First-principles data

[EAM (force field)] Fe6PtNi (space group P4/mmm), -1.5% uniaxial strain along [100]: energy difference ΔE with respect to the unstrained lattice = 1.779 meV/atom, uniaxial stress (+ tensile, − compressive) = -3.254 GPa
[SevenNet-0 (machine-learned potential)] monoclinic Ni5FeO6 (space group C2/m), +1% biaxial strain in the (001) plane (remark: not the ground state): energy difference ΔE with respect to the unstrained lattice = 1.434 meV/atom, ⟨σ∥⟩ (tension positive) = 2.386 GPa
[SevenNet-0+D3(BJ) (machine-learned potential)] monoclinic VTi2HfO8 (space group Cm), -1.5% biaxial strain in the (001) plane: energy difference ΔE with respect to the unstrained lattice = 4.861 meV/atom, ⟨σ∥⟩ (tension positive) = -4.133 GPa
[GFN1-xTB (tight binding)] Ge3SiC (space group R3m), -1% uniaxial strain along [0001]: energy difference ΔE with respect to the unstrained lattice = 0.900 meV/atom, uniaxial stress (+ tensile, − compressive) = -1.508 GPa
[MACE-MPA-0 (machine-learned potential)] orthorhombic HgZnMg2STe3 (space group Pmm2), +0.5% biaxial strain in the (001) plane: energy difference ΔE with respect to the unstrained lattice = 0.201 meV/atom, ⟨σ∥⟩ (tension positive) = 0.205 GPa
[PET-MAD-S 1.6 (machine-learned potential)] wurtzite GaN (space group P63mc), +2% biaxial strain in the (0001) plane, other dimensions held: energy difference ΔE with respect to the unstrained lattice = 12.67 meV/atom, ⟨σ∥⟩ (tension positive) = 8.599 GPa
[MACE-MPA-0 (machine-learned potential)] monoclinic B6N3AsP2 (space group Cm), +3% biaxial strain in the (001) plane: energy difference ΔE with respect to the unstrained lattice = 21.42 meV/atom, ⟨σ∥⟩ (tension positive) = 12.13 GPa
[MACE-MPA-0 (machine-learned potential)] monoclinic Bi3Li2NaS6 (space group C2/m), +3% biaxial strain in the (010) plane, other dimensions held: energy difference ΔE with respect to the unstrained lattice = 10.69 meV/atom, ⟨σ∥⟩ (tension positive) = 2.324 GPa
[PBE] orthorhombic SnGeO4 (space group Cmmm), +3% biaxial strain in the (010) plane: energy difference ΔE with respect to the unstrained lattice = 31.09 meV/atom, ⟨σ∥⟩ (tension positive) = 14.04 GPa
[PBEsol] orthorhombic MoWN2 (space group Pmm2), +3% biaxial strain in the (010) plane (remark: doubtful: it includes the strain energy of another functional's geometry): energy difference ΔE with respect to the unstrained lattice = 58.82 meV/atom
[EAM (force field)] orthorhombic CuPdCoFe (space group Pmmm), +3% biaxial strain in the (001) plane (remark: doubtful: it relaxed to a cell whose proportions differ from the given one's by over 8%): energy difference ΔE with respect to the unstrained lattice = 5.565 meV/atom, ⟨σ∥⟩ (tension positive) = 1.972 GPa
[PBEsol] tetragonal Hg3CdTe4 (space group P-4m2), +4.5% shear strain between [100] and [001]: energy difference ΔE with respect to the unstrained lattice = 4.000 meV/atom, shear stress component = 0.879 GPa
[PBE] tetragonal Al4AuMn (space group I422), +1.5% uniaxial strain along [001], other dimensions held (remark: doubtful): energy difference ΔE with respect to the unstrained lattice = 1.877 meV/atom
[PET-MAD-S 1.6 (machine-learned potential)] alpha-LiAlO2 (space group R-3m), -1.2% biaxial strain in the (0001) plane: energy difference ΔE with respect to the unstrained lattice = 3.718 meV/atom, ⟨σ∥⟩ (tension positive) = -6.395 GPa
[MACE-MPA-0 (machine-learned potential)] rock-salt PbSe (space group Fm-3m), -0.5% biaxial strain in the (111) plane: energy difference ΔE with respect to the unstrained lattice = 0.284 meV/atom, ⟨σ∥⟩ (tension positive) = -0.301 GPa
[rev-vdW-DF2] SnGeSSe (space group Pm), +1.5% shear strain between [010] and [100]: energy difference ΔE with respect to the unstrained lattice = 0.666 meV/atom, shear stress component = 0.594 GPa
[PET-OMat-S (machine-learned potential)] cubic AlAs, +4.5% shear strain between [110] and [001]: energy difference ΔE with respect to the unstrained lattice = 7.834 meV/atom, shear stress component = 2.365 GPa
[PBEsol] monoclinic Zn2Be2STe3 (space group Cm), +3% biaxial strain in the (001) plane: energy difference ΔE with respect to the unstrained lattice = 12.57 meV/atom, ⟨σ∥⟩ (tension positive) = 2.925 GPa
[PBE] hexagonal-diamond Ge (space group P63/mmc), +1% uniaxial strain along [11-20]: energy difference ΔE with respect to the unstrained lattice = 0.657 meV/atom, uniaxial stress (+ tensile, − compressive) = 1.008 GPa
[r2SCAN] hexagonal La2O3 (space group P-3m1), +3% biaxial strain in the (0001) plane: energy difference ΔE with respect to the unstrained lattice = 19.30 meV/atom, ⟨σ∥⟩ (tension positive) = 6.009 GPa
[Tersoff (force field)] orthorhombic Ge3Si5 (space group Pmm2), +4.5% biaxial strain in the (001) plane: energy difference ΔE with respect to the unstrained lattice = 36.65 meV/atom, ⟨σ∥⟩ (tension positive) = 5.930 GPa
[PBE] monoclinic Al2GeSiO7 (space group Cm), +1% biaxial strain in the (001) plane, other dimensions held: energy difference ΔE with respect to the unstrained lattice = 2.211 meV/atom, ⟨σ∥⟩ (tension positive) = 3.224 GPa
[PET-OMat-S (machine-learned potential)] monoclinic PdSeO4 (space group C2/c), +1.2% shear strain between [100] and [010]: energy difference ΔE with respect to the unstrained lattice = 0.172 meV/atom, shear stress component = 0.267 GPa
[PET-MAD-S 1.6 (machine-learned potential)] Ga6Te3Se2S, free-standing 2D crystal, +3% uniaxial strain along a shortest lattice vector: energy difference ΔE with respect to the unstrained lattice = 5.633 meV/atom, uniaxial stress (tension positive) = 1.792 N/m